Calculated properties

Compound  Case  Method  Remark  Result
initially bare tetragonal SrTiO3(001), TiO2-ended, after replacing 7.4 O per nm² by 2 Cl each  1.21 nm² cell  HSE06//r2SCAN+rVV10  a rebuilt layer, which a real surface needn't reach  change in vacuum level on surface modification, aligned to the potential in the slab interior 1.20 eV
Sn ad-cluster of 5 atoms on Si(111) with full H termination, one H to each top Si atom  lowest form found, unreacted with the surface  PBEsol  the same calculation in r2SCAN+rVV10 missed its lab check; the intact adatom is only metastable; rests on an intact structure that is metastable against reacting with the surface  average adatom–adatom binding energy per atom of the cluster, isolated-adatom reference (positive = attractive) 1.66 eV; binding energy of one atom to the rest of the adsorbed cluster, relative to an isolated adatom (positive if bound) 2.41 eV